[r2SCAN+U] Mo5O14 in P2/m, no. 10: theoretical minimum direct band gap = 0.86 eV
[r2SCAN+rVV10] Mn2Sc2S5 in C2/m, no. 12: theoretical E_gap = 0.9 eV
[B3LYP] ZnIr2W2O10 in P42/mnm, no. 136: net spin moment = 0.0 μB/atom
[r2SCAN+rVV10] Cu4CrSe5 in R-3m, no. 166: V/N = 19 Å3/atom
[HSE] RbBC8 in P-6, no. 174: theoretical minimum direct band gap = 0.59 eV
[r2SCAN+rVV10] Al2HfS5 in P-1, no. 2, no spin: V/N = 20 Å3/atom
[r2SCAN+rVV10] Pd2S in Immm, no. 71: mass density = 8.72 g/cc, energy above the convex hull of competing phases = 280 meV atom⁻¹, cohesive energy (E_coh) = 4.05 eV atom⁻¹, electronic density of states at the Fermi level N(EF) = 0.47 per eV per atom
[r²SCAN] MgScN in P3m1, no. 156: mass density = 3.05 g/cc, energy above the convex hull of competing phases = 16 meV atom⁻¹, cohesive energy (E_coh) = 4.95 eV atom⁻¹, electronic density of states at the Fermi level N(EF) = 0.14 per eV per atom
[r²SCAN] Zr4BN3 in Pm-3m, no. 221: shear modulus G = 159 GPa, Young's modulus = 390 GPa
[r²SCAN] YMo2N5 in Pnc2, no. 30: mass density = 4.52 g/cc, energy above the convex hull of competing phases = 111 meV atom⁻¹, cohesive energy (E_coh) = 5.67 eV atom⁻¹
[r²SCAN] MoMn in Pm-3m, no. 221, (1 1 0) facet: E_surf = 2.3 J/m²
[r²SCAN] NaFeSiBO6 in P21, no. 4: V/N = 10 Å3/atom
[r2SCAN+U] BaTi2O4 in Amm2, no. 38: V/N = 13 Å3/atom
[r2SCAN+rVV10] MgMo3Co4Ge4 in P-43m: mass density = 7.96 g/cc, energy above the convex hull of competing phases = -28 meV atom⁻¹, cohesive energy (E_coh) = 4.85 eV atom⁻¹
[r²SCAN] Be7C2N2 in P-4m2, no. 115: V/N = 7 Å3/atom
[r2SCAN+rVV10] Ti2AsF in Pc (remark: the magnetic order is undecided): net spin moment = 0.1 μB/atom